Simulation summary

Formula & System & Functional & Remark & ²⁷Al isotropic hyperfine coupling constant [MHz] & ²⁷Al anisotropic hyperfine constant b (A∥ = a + 2b) [MHz] \\
\hline
alpha-Al₂O₃ & Mo atom occupying an Al lattice site (Mo_Al), charge +1, spin 1, about C1 symmetry, nucleus: Al with 6 O at 1.85 to 1.98 Å, 3.55 Å from the atom with the most spin, mean of 2 alike & HSE06 & the isotropic part lacks core polarization & 5.21 & 0.72 \\